TaN (41-51) twin boundary (WC type) / PBEsol + Landauer transport (remark: the same calculation in r2SCAN missed its lab check on pure metals' clean boundaries; a lower structure may exist; sensitive to the cell, as the crystal has few channels) / specific resistance: 79.5 fΩ m² / mean electron reflection probability: 78.1 % / Landauer conductance per area: 0.009829 ×10¹⁵ S/m²
the fcc Ag(111) / bcc W(110) junction, listed from the bottom up, matched at 14:15 surface cells, strained by up to 1.6%, close-packed rows parallel / r2SCAN + Landauer transport (remark: this method missed its lab check; an idealized interface) / specific resistance: 3.43 fΩ m² / mean electron reflection probability (incident from the lower Ag): 75.0 % / mean electron reflection probability (incident from the upper W): 73.7 % / Landauer conductance per area: 0.2165 ×10¹⁵ S/m²
CsCl-type IrAl(110) / one sheet of graphene / CsCl-type IrAl(110) junction, listed from the bottom up, matched at 4:10:4 surface cells, strained by up to 1.4%, each crystal's close-packed rows turned from the last one's by 6° then 6°, taking the sheet's zigzag rows / r2SCAN + Landauer transport (remark: this method missed its lab check on sharp joins of pure metals; an idealized interface) / specific resistance: 149 fΩ m² / mean electron reflection probability: 97.8 % / Landauer conductance per area: 0.006550 ×10¹⁵ S/m²
rock-salt TaN(111)–fcc Cu(111) boundary where TaN ends in a plane of N atoms, listed from the bottom up, matched at 9:13 surface cells, strained by up to 1.2%, each crystal's close-packed rows turned from the last one's by 14° / PBEsol + Landauer transport (remark: the same calculation in r2SCAN missed its lab check on sharp joins of pure metals; an idealized interface; a form of nearly equal energy has another resistance; a layer is distorted or partly rebuilt; this functional has a lower form) / specific resistance: 3.29 fΩ m² / mean electron reflection probability (incident from the upper Cu): 77.7 % / Landauer conductance per area: 0.2480 ×10¹⁵ S/m²
fault into which the 1/2[1 -1 1] APB on (2 3 1) relaxes in CsCl-type OsAl (final fault vector about [0.65 -0.62 0.57]) / r2SCAN + Landauer transport (remark: this method missed its lab check on pure metals' clean boundaries; it slid to another displacement vector as it relaxed) / specific resistance: 1.38 fΩ m² / mean electron reflection probability: 65.2 % / Landauer conductance per area: 0.4739 ×10¹⁵ S/m²